Computed values

HISS run on H₂KO₂P in C2/c, monoclinic finished: theoretical widest band gap in the vicinity of the Fermi level = 7.491 eV, theoretical electronic gap between occupied and empty levels = 7.491 eV
PBEsol run on Mn₂PuSi₂ in I4/mmm, tetragonal finished: magnetic moment = 1.6 μB per atom
PBEsol+DMFT run on D022 vanadium trialuminide finished: maximum PM-phase persistent d-shell moment = 0.165 Bohr magnetons, maximum equal-time d-shell moment = 1.843 Bohr magnetons
r²SCAN+SOC run on SrMgPt2Sn in I-4m2, neutral Pt vacancy, 25-atom cell finished: electronic density of states near the Fermi level (within about 0.4 eV) = 0.470 states/eV per atom
HSE06 run on TaIrCu2Ni2 in Imm2 finished: electronic density of states near the Fermi level (within about 0.4 eV) = 0.461 states/eV per atom, polycrystalline shear modulus in the Voigt-Reuss-Hill approximation = 97.19 GPa, Hill-averaged Young's modulus = 257.2 GPa, frequency of the highest optical mode at Γ in the computed cell = 417.6 cm⁻¹, ΔH_mix relative to TaIrCu₄ (F4̄3m) and TaIrNi₄ (F4̄3m) = 27.41 meV/atom, Poisson's ratio (Hill) = 0.323
optB88-vdW run on Ge₂Mn₂Y in I4/mmm, tetragonal, neutral Ge vacancy (V_Ge), 25-atom cell finished: electronic density of states near the Fermi level (within about 0.4 eV) = 0.906 states/eV per atom, spin polarisation in the vicinity of the Fermi level = -22.41 %, total spin moment ms of the cell = 26.26 Bohr magnetons, maximum local spin moment = 2.920 Bohr magnetons
r2SCAN run on ordered LaP₀.₂As₀.₈ in Immm, orthorhombic, (010) slab, 6.1 Å film finished: mean distance to the closest neighbouring atom = 2.959 Å, slab thickness d between the centres of the outermost atoms = 3.144 Å, closest atom–atom distance = 2.892 Å
PBEsol run on Mo₂P₄TaW in P3m1, trigonal, (112̄0) slab, 6.4 Å film finished: theoretical band-gap energy = 0.0 eV